Simulation summary

natively oxidized Cu (modeled by Cu2O(100), 5.6 μ-OH/nm²) vs amorphous SiO2 (4.1 OH/nm²), initial uptake of WF6 with no inhibitor, precursor pressure of 10 Pa; transition-state theory on optB88-vdW//r2SCAN+rVV10 (no better than guessing on published processes) (remark: r2SCAN+rVV10 missed its lab check on sticking probabilities; first steps on ideal surfaces, not a film's selectivity; one patch of a glass that a learned potential made; the slab has a lower form; this approach missed its lab check on selectivity); orders of magnitude in uptake-rate ratio, oxidized Cu over SiO2, at 250 °C: 2.2; orders of magnitude in uptake-rate ratio, oxidized Cu over SiO2, at 400 °C: 2.0; orders of magnitude in uptake-rate ratio, oxidized Cu over SiO2, at 550 °C: 1.8